According to DFT-r2SCAN, the (02$\bar{2}$1) Ba$_{6}$Pd$_{5}$ surface [R$\bar{3}$] has a work function of 2.01 eV. According to r2SCAN+U, Y$_{16}$Ni$_{15}$PoO$_{56}$ [R$\bar{3}$m] has a cell volume per atom of 11.0 Å³ per atom.